DFT results

clean GaAs(110), reaction Zn(CH3)2(g) → ZnCH3* + CH3* (dissociative adsorption; ZnCH3 goes to the As atom and CH3 to the Ga atom) at two top atoms that surface each other across a trough (bare Ga and bare As), 1.35 nm² cell by r2SCAN+rVV10 -> new Zn-As bond length in the product 2.37 angstrom, new C-Ga bond length in the product 2.00 angstrom